* amorphous HfO2 with 6.7 OH/nm², reaction O-H* + Hf(OtBu)4 → O-Hf(OtBu)3* + tBuOH (Hf(OtBu)4 = tetrakis(tert-butoxo)hafnium) at a full inhibitor layer of trimethoxy(propyl)silane (bound by Si(nPr)(OMe)3 + H* → SiC5H13O2* + CH4O; 2.5 per nm²), less one molecule per cell,, 1.19 nm² cell, gas at 10 Pa: transition-state theory on r2SCAN+rVV10 (remark: not checked against measurements; crowded by its periodic images; from a constrained structure, not a true saddle; one patch of a glass that a learned potential made; the top may be a constrained point on the way into the layer; with estimated vibrations) k_B T² d ln k/dT for the reaction from the adsorbed state at 250 °C 1.09 eV, log10 of the prefactor of the reaction from the adsorbed state in s⁻¹ at 250 °C 8.8, log10 of the rate constant from the adsorbed state in s⁻¹ at 250 °C -1.7
* single gas-phase pair of neutral Fe and As atoms, lowest electronic state found, relative to the separate atoms: scalar-relativistic CCSD(T) (remark: not checked against measurements; less sure, as one determinant describes the pair poorly) pair interaction energy at an interatomic distance of 1 Å 102.8 eV
* first transition state in the wet etching of SiO2 by F⁻(aq), modeled as Si-O bond breaking in the Si(OH)3-OSiH3 cluster, 2 further explicit waters, etchant at 1 mol/L, associative path; at this point: Si-F forms: ωB97M-V/SMD//B3LYP-D4 Wiberg bond index (WBI) for the Si-O bond to the departing group 0.61, central Si atomic charge (IAO) 1.89 e, q_IAO(leaving O) -1.04 e, Si-F Wiberg bond order (forming bond) 0.26
* amorphous SiO2 with 4.1 OH/nm², reaction O-H* + Mo(cht)(CO)3 → O-Mo(CO)3(cht·H)* (Mo(cht)(CO)3 = tricarbonyl(cycloheptatriene)molybdenum) at a full inhibitor layer of bis(dimethylamino)dimethylsilane (bound by SiMe2(NMe2)2 + H* → SiC4H12N* + C2H7N; 2.1 per nm²), 1.45 nm² cell, gas at 10 Pa: transition-state theory on r2SCAN+rVV10 (remark: not checked against measurements; one patch of a glass that a learned potential made; the slab has a lower form; with estimated vibrations) log10 of the prefactor of the reaction from the adsorbed state in s⁻¹ at 250 °C 12.6, log10 of the rate constant from the adsorbed state in s⁻¹ at 250 °C -2.8
* bare Ru(0001), reaction Ru(tmm)(CO)3 → Ru(tmm)(CO)2* + CO* (Ru(tmm)(CO)3 = tricarbonyl(trimethylenemethane)ruthenium) at a full inhibitor layer of trimethylamine (bound by NMe3 → C3H8N* + ½ H2; 3.2 per nm²), 1.57 nm² cell: r2SCAN+rVV10 (remark: other bonds change too; the inhibitors move aside, over an unknown barrier) Bader atomic charge of the C atom taking part in the reaction, at the transition state 0.59 e
* gas-phase reaction Pd(acac)2 + HF → PdF(acac) + Hacac, acac: acetylacetonato: ωB97M-V//PBE0-D3(BJ) (remark: not checked against measurements) ΔrH(298 K) 151.0 kJ mol⁻¹, Δ_rG (298 K, 1 bar) 128 kJ mol⁻¹, Δ_rG (500 K, 1 bar) 111 kJ mol⁻¹, Δ_rG (700 K, 1 bar) 95 kJ mol⁻¹
* Ti(OiPr)4 adsorbed on bare bixbyite In2O3(111), coverage 0.56 per nm², intact: HSE06-D3//r2SCAN+rVV10 (remark: not checked against measurements) ΔE_ads (negative means binding) -3.18 eV
* single Cl-for-O substitution in a low-density model of amorphous InGaZnO4 at 4.75 g/cm³, at an O site originally bonded to Ga at 1.80 Å, Zn at 1.91 Å, Zn at 2.10 Å: DD-PBE0 (remark: a learned potential made the glass; not checked against measurements; one site in one model) ΔE_rxn of O vacancy filling (½Cl2 reference, charge 0 → +1, E_F = E_C, negative when favored) -1.54 eV, ΔE_rxn of O vacancy filling (½Cl2 reference, charge +2 → +1, E_F = E_C, negative when favored) -4.85 eV